HSE12s predicts that a two-dimensional crystal of As2O3 [C2] (4 layers) has a calculated band gap of 4.85 eV. Measurements on bulk As2O3 (phase not stated) find a band gap of 4.0 eV. HSE06 gives a (010) surface slab of CoIr (about 8 Å thick ({0001} on the underlying hexagonal axes)) a calculated band gap of 0.00 eV. HISS predicts that the (11-20) CoNiPt2 surface [R-3m] (8.0 Å film) has a calculated band gap of 0.00 eV. WC predicts that As2Bi2Hf3Zr [P3m1] has a calculated band gap of 0.00 eV.